{"formula": "Al substituting for Ti at the coincidence interface of C54 TiSi2(001) with Si-terminated 3C-SiC(111)", "case": "interfacial area of 0.59 nm² per solute, 3:7 surface-cell matching, rotated 10.7°, strains of 1.6% and 1% applied to SiC, a the shortest and c the longest lattice axis", "xc": "r2SCAN", "remark": "not checked against measurements; an idealized interface, with no sites tried inside the SiC; includes a transfer of charge that parted faces wouldn't have", "free-surface segregation energy E_seg^FS (solute on the SiC fracture surface, referenced to a substitutional site in bulk TiSi2, negative if bound) [eV]": -1.86}